Within r2SCAN, Mg_Si at the (112)[1-10] symmetric tilt grain boundary in C11b WSi2 (lowest-energy site, one solute atom per 0.82 nm²) is found to have a shortest Mg-Si distance from the solute of 2.49 Å, a shortest Mg-W distance from the solute of 2.71 Å, a Bader charge of the Mg solute of 1.59 e and a Voronoi volume of the Mg solute of 16.9 Å³.